Relaxed structures from a DFT study of Be on C's site in SiC (P63mc); 4H polytype

They can include metastable forms, forms that only their symmetry keeps from distorting, and reference structures, such as a clean host or a free molecule. Many lattices were held, and may come from another functional. Learned potentials proposed many of the starting structures, and made any amorphous part.

A supercell with the defect (1 Be, 47 C and 48 Si atoms, charge -1, net moment 1 μB), relaxed in r2SCAN:
96
Lattice="9.2337 5.3311 0 -9.2337 5.3311 0 0 5.3311 10.0772" pbc="T T T"
Si 0.011 0.016 0.002
Si -4.613 2.666 0
Si -1.526 2.672 0.005
Si 4.614 2.67 0.003
Si -6.159 5.332 0.002
Si -3.078 5.334 0.003
Si 6.155 5.333 0.004
Si -1.537 8.005 -0.001
Si 1.54 7.999 -0.001
Be 1.571 2.648 1.874
C -1.578 2.666 1.898
C -6.117 5.254 1.89
C -3.079 5.328 1.893
C 3.078 5.344 1.888
C 6.148 5.325 1.894
C -0.05 5.391 1.885
C -4.572 7.988 1.891
C -1.538 8.009 1.888
C 1.536 7.998 1.891
C 4.622 7.976 1.888
C -0.009 10.651 1.897
Si -4.601 4.409 2.519
Si -1.544 4.443 2.521
Si 4.603 4.425 2.519
Si 1.473 4.534 2.544
Si -6.08 7.017 2.549
Si -3.063 7.107 2.517
Si -0.013 7.135 2.517
Si 3.077 7.111 2.516
Si 6.143 7.097 2.518
Si -1.548 9.772 2.52
Si 1.545 9.777 2.52
Si -0.076 1.763 2.607
C -1.538 4.437 4.418
C 1.532 4.471 4.444
C -3.072 7.102 4.413
C -0.002 7.113 4.412
C 3.079 7.109 4.411
C 6.154 7.1 4.414
C -4.621 9.764 4.416
C -1.543 9.768 4.417
C 1.54 9.778 4.417
C 4.624 9.762 4.416
C -6.121 7.084 4.457
C -0.034 12.423 4.479
Si -3.077 5.328 5.039
Si -0.007 5.338 5.047
Si 3.078 5.334 5.04
Si -7.689 7.994 5.011
Si -1.542 7.993 5.037
Si 1.539 8 5.033
Si 4.62 7.99 5.035
Si -3.082 10.657 5.038
Si 3.088 10.659 5.047
Si -4.609 7.987 5.051
Si 7.682 7.994 5.061
Si -0.007 10.656 5.053
C -0.012 5.333 6.926
C -4.609 8.001 6.937
C -1.545 7.994 6.918
C 1.54 7.997 6.916
C 4.625 7.991 6.914
C -6.146 10.662 6.921
C -3.077 10.662 6.928
C -0.002 10.663 6.928
C 3.078 10.664 6.923
C 6.153 10.664 6.929
C -1.547 13.335 6.942
C 1.54 13.331 6.92
Si 1.54 6.21 7.539
Si -0.01 8.89 7.541
Si 3.093 8.892 7.533
Si -1.542 6.223 7.563
Si -6.156 8.886 7.556
Si -3.076 8.888 7.565
Si 6.151 8.89 7.565
Si -4.617 11.552 7.56
Si -1.541 11.555 7.56
Si 1.539 11.554 7.553
Si 4.614 11.553 7.56
Si 0.002 14.22 7.559
C 1.544 6.202 9.408
C -0.022 8.904 9.404
C 3.12 8.91 9.389
C -1.539 6.226 9.458
C -6.153 8.884 9.45
C -3.075 8.889 9.458
C 6.157 8.891 9.456
C -4.618 11.554 9.455
C -1.544 11.56 9.452
C 1.537 11.553 9.452
C 4.618 11.556 9.454
C 0.002 14.224 9.455
Si 1.566 8.025 9.977
Si -0.006 10.662 10.071
Si 3.078 10.657 10.072

A supercell with the defect (1 Be, 47 C and 48 Si atoms, charge -1, net moment 1 μB), relaxed in HSE06:
96
Lattice="9.2337 5.3311 0 -9.2337 5.3311 0 0 5.3311 10.0772" pbc="T T T"
Si 4.611 2.669 0.005
Si -6.161 5.335 0.002
Si -3.079 5.334 0.002
Si 6.153 5.332 0.003
Si 1.539 7.999 -0.001
Si 4.615 7.995 0
Be 1.586 2.633 1.863
C -1.598 2.673 1.892
C -6.118 5.271 1.891
C -3.079 5.33 1.893
C 3.073 5.33 1.893
C 6.15 5.328 1.894
C -0.038 5.375 1.89
C -4.548 7.992 1.892
C -1.525 8.008 1.888
C 1.538 8.001 1.892
C 4.612 7.976 1.889
C -0.004 10.665 1.892
Si -4.605 4.415 2.519
Si -1.548 4.445 2.522
Si 4.61 4.424 2.522
Si -3.051 7.11 2.518
Si -0.005 7.13 2.516
Si 3.073 7.108 2.517
Si 6.135 7.099 2.518
Si -1.542 9.777 2.519
Si 1.549 9.788 2.52
Si -0.096 1.79 2.583
Si 1.48 4.519 2.578
Si -6.054 7.049 2.561
C -1.539 4.438 4.418
C -3.068 7.103 4.414
C 0 7.112 4.412
C 3.08 7.109 4.411
C 6.154 7.101 4.414
C -4.618 9.764 4.418
C -1.54 9.77 4.415
C 1.542 9.781 4.416
C 4.625 9.763 4.416
C 1.533 4.473 4.461
C -6.112 7.085 4.468
C -0.03 12.43 4.463
Si -3.077 5.329 5.039
Si 3.084 5.335 5.044
Si -7.685 7.992 5.012
Si -1.54 7.995 5.035
Si 1.54 8.001 5.031
Si 4.62 7.99 5.035
Si -3.08 10.658 5.039
Si -0.004 10.662 5.045
Si 3.09 10.659 5.05
Si -0.01 5.339 5.05
Si -4.604 7.987 5.057
Si 7.683 7.995 5.059
C -0.016 5.332 6.925
C -4.609 8 6.942
C -1.547 7.994 6.916
C 1.538 7.996 6.914
C 4.624 7.991 6.915
C -6.143 10.661 6.921
C -3.076 10.662 6.929
C -0.001 10.666 6.922
C 3.077 10.661 6.927
C 6.152 10.663 6.93
C -1.547 13.333 6.941
C 1.539 13.329 6.921
Si 1.539 6.206 7.531
Si -0.013 8.892 7.535
Si 3.089 8.889 7.536
Si -1.544 6.224 7.562
Si -6.157 8.886 7.558
Si -3.077 8.889 7.565
Si 6.15 8.889 7.565
Si -4.617 11.553 7.561
Si -1.54 11.554 7.56
Si 1.538 11.552 7.555
Si 4.612 11.551 7.563
Si 0.001 14.219 7.558
C 1.54 6.19 9.394
C -0.03 8.903 9.394
C 3.107 8.899 9.396
C -1.543 6.226 9.457
C -6.156 8.885 9.452
C -3.081 8.889 9.457
C 6.155 8.889 9.456
C -4.618 11.554 9.456
C -1.543 11.557 9.454
C 1.535 11.551 9.453
C 4.613 11.551 9.457
C 0 14.222 9.454
Si 1.539 8 9.968
Si 0.009 5.345 10.074
Si -1.533 8.005 10.076
Si 3.072 10.648 10.074
Si -0.004 10.656 10.072
Si -1.537 13.334 10.076

A supercell with the defect (1 Be, 47 C and 48 Si atoms, charge -1, net moment 1 μB), relaxed in PBEsol:
96
Lattice="9.2337 5.3311 0 -9.2337 5.3311 0 0 5.3311 10.0772" pbc="T T T"
Si -1.533 2.674 0
Si 4.611 2.67 0.006
Si -6.161 5.337 0.003
Si -3.079 5.334 0.003
Si 6.153 5.333 0.004
Si 4.615 7.996 -0.001
Be 1.576 2.626 1.869
C -1.599 2.672 1.891
C -6.119 5.273 1.891
C -3.078 5.33 1.893
C 3.077 5.333 1.892
C 6.15 5.327 1.894
C -0.036 5.372 1.889
C -4.549 7.993 1.892
C -1.524 8.006 1.887
C 1.538 8.001 1.892
C 4.612 7.977 1.888
C -0.006 10.659 1.891
Si -4.605 4.416 2.52
Si -1.546 4.443 2.522
Si 4.611 4.425 2.521
Si -3.051 7.109 2.519
Si -0.004 7.129 2.517
Si 3.073 7.111 2.518
Si 6.134 7.098 2.519
Si -1.544 9.775 2.52
Si 1.548 9.788 2.52
Si -0.101 1.781 2.583
Si 1.488 4.52 2.572
Si -6.053 7.052 2.563
C -1.539 4.437 4.417
C -3.068 7.102 4.413
C 0 7.112 4.411
C 3.08 7.109 4.41
C 6.154 7.101 4.413
C -4.617 9.764 4.417
C -1.541 9.769 4.415
C 1.542 9.781 4.415
C 4.625 9.763 4.416
C 1.535 4.472 4.457
C -6.112 7.085 4.467
C -0.032 12.429 4.464
Si -3.077 5.329 5.04
Si -0.01 5.338 5.049
Si 3.085 5.335 5.043
Si -7.685 7.991 5.009
Si -1.539 7.994 5.035
Si 1.54 8.001 5.031
Si 4.62 7.99 5.035
Si -3.08 10.658 5.039
Si -0.005 10.661 5.046
Si 3.09 10.658 5.05
Si -4.603 7.988 5.057
Si 7.682 7.995 5.06
C -0.016 5.332 6.925
C -4.609 8.001 6.942
C -1.546 7.993 6.916
C 1.538 7.996 6.915
C 4.624 7.99 6.915
C -6.143 10.661 6.921
C -3.076 10.662 6.929
C -0.001 10.666 6.923
C 3.076 10.661 6.927
C 6.151 10.664 6.93
C -1.547 13.334 6.942
C 1.539 13.33 6.918
Si 1.538 6.206 7.531
Si -0.013 8.892 7.535
Si 3.089 8.889 7.536
Si -1.544 6.224 7.562
Si -6.158 8.886 7.557
Si -3.076 8.889 7.566
Si 6.149 8.89 7.566
Si -4.616 11.553 7.561
Si -1.539 11.554 7.56
Si 1.538 11.553 7.554
Si 4.612 11.552 7.562
Si 0.001 14.219 7.558
C 1.54 6.192 9.396
C -0.03 8.904 9.396
C 3.108 8.9 9.398
C -1.542 6.226 9.457
C -6.156 8.886 9.452
C -3.08 8.89 9.457
C 6.155 8.89 9.457
C -4.618 11.555 9.456
C -1.543 11.557 9.454
C 1.536 11.552 9.453
C 4.614 11.552 9.457
C 0 14.222 9.453
Si 1.54 8.004 9.971
Si 0.009 5.345 10.074
Si 3.073 10.649 10.074
Si -0.004 10.656 10.072
Si -1.537 13.333 10.076
Si 1.539 13.33 10.076

A supercell with the defect (1 Be, 47 C and 48 Si atoms, charge -1, net moment 1 μB), relaxed in RPBE:
96
Lattice="9.2337 5.3311 0 -9.2337 5.3311 0 0 5.3311 10.0772" pbc="T T T"
Si -1.532 2.674 0
Si 4.611 2.669 0.006
Si -6.161 5.336 0.003
Si -3.079 5.334 0.002
Si 6.153 5.333 0.003
Si 4.615 7.996 -0.001
Be 1.578 2.629 1.869
C -1.597 2.672 1.891
C -6.119 5.272 1.891
C -3.078 5.33 1.893
C 3.075 5.332 1.892
C 6.15 5.327 1.894
C -0.037 5.374 1.888
C -4.551 7.993 1.892
C -1.525 8.007 1.888
C 1.538 8.001 1.892
C 4.612 7.977 1.888
C -0.005 10.661 1.892
Si -4.604 4.416 2.52
Si -1.546 4.443 2.522
Si 4.61 4.425 2.522
Si -3.052 7.109 2.519
Si -0.004 7.13 2.517
Si 3.073 7.109 2.518
Si 6.136 7.098 2.519
Si -1.544 9.776 2.52
Si 1.548 9.788 2.52
Si -0.095 1.784 2.584
Si 1.485 4.516 2.57
Si -6.057 7.05 2.561
C -1.539 4.437 4.417
C -3.068 7.102 4.414
C 0 7.112 4.411
C 3.08 7.109 4.41
C 6.154 7.101 4.413
C -4.617 9.764 4.417
C -1.541 9.77 4.415
C 1.542 9.781 4.415
C 4.625 9.763 4.416
C 1.534 4.472 4.456
C -6.113 7.085 4.466
C -0.031 12.429 4.465
Si -3.077 5.329 5.04
Si -0.009 5.338 5.049
Si 3.084 5.335 5.043
Si -7.685 7.991 5.007
Si -1.539 7.994 5.035
Si 1.54 8.001 5.031
Si 4.62 7.99 5.035
Si -3.08 10.658 5.039
Si -0.004 10.66 5.046
Si 3.09 10.658 5.049
Si -4.604 7.988 5.057
Si 7.683 7.995 5.059
C -0.016 5.332 6.925
C -4.609 8.001 6.942
C -1.546 7.993 6.916
C 1.538 7.996 6.915
C 4.624 7.991 6.916
C -6.144 10.661 6.921
C -3.076 10.662 6.929
C -0.001 10.666 6.923
C 3.076 10.661 6.927
C 6.151 10.664 6.93
C -1.547 13.334 6.942
C 1.539 13.33 6.918
Si 1.538 6.207 7.532
Si -0.012 8.892 7.535
Si 3.089 8.889 7.536
Si -1.544 6.224 7.563
Si -6.158 8.886 7.557
Si -3.076 8.889 7.566
Si 6.149 8.89 7.566
Si -4.616 11.553 7.561
Si -1.539 11.554 7.56
Si 1.538 11.554 7.554
Si 4.612 11.552 7.563
Si 0.001 14.219 7.558
C 1.54 6.193 9.398
C -0.029 8.904 9.397
C 3.108 8.9 9.398
C -1.542 6.226 9.457
C -6.156 8.886 9.451
C -3.08 8.889 9.457
C 6.155 8.89 9.456
C -4.618 11.555 9.456
C -1.543 11.558 9.453
C 1.536 11.552 9.453
C 4.614 11.552 9.457
C 0 14.223 9.454
Si 1.541 8.005 9.975
Si 0.009 5.346 10.074
Si 3.073 10.649 10.074
Si -0.004 10.656 10.072
Si -1.537 13.334 10.075
Si 1.539 13.33 10.076
